Calculated properties

Na₂SrPbCl₆ in R3, rhombohedral was studied in r2SCAN+rVV10 shifted to the HSE06 gap, where its n⊥c (λ = 589 nm) equals 1.79 and its nc(589 nm) equals 1.77. Within r2SCAN shifted to the HSE06 gap, Na₃SmTb₂S₆ in C2/m, monoclinic is found to have a refractive index n for 589 nm light polarised normal to (001) of 2.24, an a-axis refractive index at 589 nm of 2.38 and a refractive index along the b axis at 589 nm of 2.38. CsMo₃O₉ in C2/m, monoclinic was studied in r2SCAN+U shifted to the HSE06 gap, where its refractive index along the b axis at 589 nm equals 1.39, its refractive index n at 22° from [100] (λ = 589 nm) equals 2.25 and its n (λ = 589 nm, E at 26° to c) equals 2.92. LuBiSe3 in R3m was studied in r2SCAN shifted to the HSE06 gap + spin-orbit coupling, where its n⊥c (λ = 589 nm) equals 3.75 and its nc(589 nm) equals 3.81. Within r2SCAN+U+rVV10 shifted to the HSE06 gap, K2MoBr6 in I4/m is found to have a n⊥c (λ = 589 nm) of 1.33 and a nc(589 nm) of 2.00. Within r2SCAN+rVV10 shifted to the HSE06 gap, CsTl2VSe4 in I-42m is found to have a n⊥c (λ = 589 nm) of 3.32 and a nc(589 nm) of 2.68. Zn₂HfF₈ in C2/m, monoclinic was studied in r2SCAN shifted to the HSE06 gap, where its principal refractive index at 589 nm (axis nearly normal to the ab plane) equals 1.51, its refractive index along the b axis at 589 nm equals 1.53 and its refractive index n at 4° from [100] (λ = 589 nm) equals 1.53. ScInSe₂ in R-3m, rhombohedral was studied in r2SCAN+rVV10 shifted to the HSE06 gap, where its n⊥c (λ = 589 nm) equals 3.59 and its nc(589 nm) equals 4.17. MoBrCl₃ in P-1, triclinic was studied in r2SCAN+U+rVV10 shifted to the HSE06 gap, where its n (λ = 589 nm, E at 34° to c) equals 2.12, its n(589 nm) at 38° from the b axis equals 2.89 and its refractive index n at 52° from [100] (λ = 589 nm) equals 3.45. Within r2SCAN shifted to the HSE06 gap, K2Li2PaS4 in C2/m is found to have a n (λ = 589 nm, E at 6° to c) of 2.02, a refractive index at 589 nm nearly normal to the bc plane of 2.11 and a refractive index along the b axis at 589 nm of 2.13. LiAg₅F₆ in C2/m, monoclinic was studied in r2SCAN shifted to the HSE06 gap, where its refractive index at 589 nm nearly normal to the bc plane equals 1.96, its n (λ = 589 nm, E at 6° to c) equals 1.98 and its refractive index along the b axis at 589 nm equals 1.99. Within r2SCAN+U shifted to the HSE06 gap, Rb2LiTiF6 in Immm is found to have an a-axis refractive index at 589 nm of 1.52, a refractive index along the b axis at 589 nm of 1.52 and a nc(589 nm) of 1.51.